At the r2SCAN+rVV10 level, Nb single atom on divacancy-defective freestanding h-BN monolayer (where the adatom comes to rest) (remark: this method missed its lab check) shows an out-of-plane distance from the centre plane of the sheet of 1.08 angstrom.
At the rev-vdW-DF2 level, the surface reaction N<sub>2</sub>H<sub>4</sub>(ad) → NH<sub>2</sub>NH(ad) + H(ad) on ethylbenzene-modified Mo(110) (1.7 molecules nm⁻²) (1.75 nm² cell, PhEt: ethylbenzene) (remark: the search may have missed a lower arrangement of the layer) shows a transition-state N–H bond length for the bond being broken of 1.39 angstrom, a magnitude of the TS imaginary frequency with the slab atoms held fixed of 1326 1/cm, a net Bader charge of the adsorbate at the transition state of -0.42 e and a zero-point vibrational energy correction to the forward reaction barrier of -0.21 eV.